crystal	space group	system	functional	remark	result
LuOBr	R-3m	sheet, 2 layers	HSE06+D3	-	ionisation energy 7.98 eV
HfPdSn	P63mc	Sc substituting for Hf, 1 in 12	r2SCAN+SOC	-	density of states within about 0.4 eV of the Fermi energy 0.187 states/eV per atom
HfTiSnS6	-	neutral Ti-on-Hf antisite in a sheet, 36-atom cell	HSE06 hybrid DFT	doubtful	electron affinity χ 5.64 eV
Ba$_2$IrO$_4$	I4/mmm	neutral O vacancy (next to 1 Ir), 35-atom cell, from the pure elements	GGA-PBEsol	doubtful: two programs disagree under PBEsol	energy of formation 3.72 eV
Y4InSe3	I4/mmm	-	GGA-PBEsol	-	density of states within about 0.4 eV of the Fermi energy 0.326 states/eV per atom
AgFeO2	C2/c	(001) surface, 9.9 Å film	HISS	doubtful: the run may have ended in a false, metastable or unconverged electronic or spin state	maximum local spin moment 2.587 Bohr magnetons
CuAgZnZrSe$_4$	C2	-	HSE06 hybrid DFT	-	median of the optical transition energies 4.710 eV
ScZr9In2	P4/mmm	neutral Zr vacancy (site 3 of 4), 24-atom cell	MS0	-	density of states within about 0.4 eV of the Fermi energy 1.068 states/eV per atom
Cs$_2$NiBrCl$_5$	I4mm	-	GGA-PBEsol	-	bulk modulus B 12 GPa
Rb2WClBr5	I4mm	-	r2SCAN+SOC	-	density of states within about 0.4 eV of the Fermi energy 0.658 states/eV per atom
beta-BiF$_3$ (100) surface	-	6.5 Å film	r2SCAN meta-GGA	-	electron affinity χ 2.69 eV
AuAg$_{12}$Sn$_3$	Amm2	neutral Sn on the Ag site (site 6 of 7), 32-atom cell, from the pure elements	DFT-LDA	doubtful: it includes the strain energy of another functional's geometry	energy of formation -0.27 eV
Ti$_3$Zn$_2$N	P4$_1$32	neutral H in an interstitial position, 24-atom cell, from the pure elements	HSE06 hybrid DFT	doubtful: it includes the strain energy of another functional's geometry	energy of formation -0.45 eV
IrP$_2$	P2$_1$/c	-	LC-ωPBE	-	median of the optical transition energies 10.08 eV
ordered Zr$_{0.6}$Ti$_{0.4}$N (001) surface	I4/mmm	11.1 Å film	r2SCAN meta-GGA	-	average nearest-neighbor distance ⟨d$_{NN}$⟩ 2.165 Å; slab thickness d between the centres of the outermost atoms 8.910 Å; minimum interatomic distance 2.092 Å
CrIr$_2$Zn (110) surface	P4/mmm	9.6 Å film	r2SCAN meta-GGA	-	density of states within about 0.2 eV of the Fermi energy 0.667 states/eV per atom